First-principles data

* wurtzite GaN, Mn_Ga-Mg_Ga associate, charge 0, spin 3/2, about Cs symmetry, nucleus: Ga with 4 N at 1.90 to 2.01 Å, 3.23 Å from the atom with the most spin, mean of 2 alike: r²SCAN on HSE06 geometries ⁶⁹Ga quadrupole coupling constant 17.8 MHz, site spin magnetisation (Voronoi-cell integration) 0.012 electrons